Simulation summary

* reaction Mo(CH2CHCH2)Cp(CO)2* → Mo(CH2CHCH)Cp(CO)2* + H* on Mo(110) precovered with 1.7 (Cp) per nm², 1.75 nm² cell: harmonic transition-state theory on RPBE//rev-vdW-DF2 (remark: an adsorbed state may be short-lived; no saddle, as the path falls straight to the products; may be too fast, as any rise to the separated fragments isn't counted) log10 k$_{f}$(200 °C) in s⁻¹ 13.0, log10 k$_{f}$(300 °C) in s⁻¹ 13.1, log10 k$_{f}$(400 °C) in s⁻¹ 13.1